CsMg$_{6}$(BF$_{4}$)F$_{12}$ (space group C2/m, monoclinic) | r²SCAN | energy of formation: -3.7 eV/atom
LiThCu4 (space group Cmmm), (221) surface | r²SCAN | work function: 3.5 eV
BaInI$_{2}$F (space group P4/nmm, tetragonal) | optB86b-vdW | theoretical least direct gap: 2.21 eV
Al$_{15}$GeTe$_{8}$S$_{16}$ (space group Cm, monoclinic), (310)-oriented surface | r2SCAN+rVV10 (remark: perhaps lowered by a distortion) | surface energy: 0.7 J/m2
Sr$_{7}$ZnIr$_{16}$O$_{48}$ (space group Cm, monoclinic) | r²SCAN | shear modulus: 36 GPa | Young's modulus: 95 GPa
Mo3Zn (space group Pm-3n), (210) surface | r²SCAN | surface energy: 2.8 J/m2
TaNbN$_{3}$ (space group Pmmn, orthorhombic) | r²SCAN | density: 10.24 g/cm³ | energy above competing phases: 66 meV/atom | cohesive energy: 6.93 eV/atom | states at Fermi level: 0.21 per eV per atom
Li9Ta11N16 (space group R-3m) | r²SCAN | volume: 10 Å³/atom